Calculated properties

[optPBE-vdW] Rh9Co2Zn [P4/mmm], neutral O interstitial, 48-atom cell: electronic density of states near the Fermi level (within about 0.4 eV) = 1.281 states/eV per atom, spin polarisation near the Fermi level = -6.16 %, maximum site-projected spin moment = 1.817 μ_B
[DFT-LDA] NbW3S4Se4 [P-6m2], neutral sulfur vacancy (next to 3 W), 36-atom simulation cell: electronic density of states near the Fermi level (within about 0.4 eV) = 0.273 states/eV per atom
[HISS] ordered Ge2.5Si2.5C [P1]: electronic density of states near the Fermi level (within about 0.4 eV) = 0.036 states/eV per atom
[r²SCAN+D3(BJ)] W3VS7Se [P3m1]: electronic density of states near the Fermi level (within about 0.4 eV) = 0.119 states/eV per atom, spin polarisation near the Fermi level = -44.23 %, maximum site-projected spin moment = 0.928 μ_B
[DFT-LDA] Sc3In5 intermetallic [Cmmm], gallium dopant on an indium site (site 3 of 3), substituted fraction x = 1/20: electronic density of states near the Fermi level (within about 0.4 eV) = 0.651 states/eV per atom
[HSE06 hybrid DFT] Pd8Si2P [P-1], neutral palladium antisite on the silicon site, 33-atom simulation cell: electronic density of states near the Fermi level (within about 0.4 eV) = 0.310 states/eV per atom
[HISS] Hf4NbC5 [I4/m], W substituting for Nb, 1 in 4: electronic density of states near the Fermi level (within about 0.4 eV) = 0.164 states/eV per atom
[GGA-PBEsol] YLu2AlN (yttrium lutetium aluminum nitride) [P4/mmm]: electronic density of states near the Fermi level (within about 0.4 eV) = 0.385 states/eV per atom, energy of mixing ΔE_mix (reference states: Y3AlN and Lu3AlN, both in space group Pm-3m) = 5.527 meV atom⁻¹
[GGA-PBEsol] Ba5Sr2Ca5 intermetallic [C2/m], neutral calcium vacancy (site 3 of 3), 36-atom simulation cell: electronic density of states near the Fermi level (within about 0.4 eV) = 1.436 states/eV per atom
[r2SCAN meta-GGA] Cr2Ir intermetallic [Fd-3m], neutral oxygen at an interstitial site, 24-atom simulation cell: electronic density of states near the Fermi level (within about 0.4 eV) = 0.699 states/eV per atom
[r2SCAN meta-GGA] Nb3Ir intermetallic [Pm-3n], silicon dopant on an iridium site, 25% Si substitution: electronic density of states near the Fermi level (within about 0.4 eV) = 0.797 states/eV per atom
[GGA-PBEsol] Pd5InGe (palladium indium germanide) [P4/mmm], copper dopant on a palladium site (12-fold site), substituted fraction x = 1/20: electronic density of states near the Fermi level (within about 0.4 eV) = 0.312 states/eV per atom